Within r²SCAN-L, a (10-10) film of Ca6AuSb2 (about 14 Å thick (on the ordered crystal's own axes), with Ba for the outermost Ca) is found to have a work function Φ of 1.89 eV.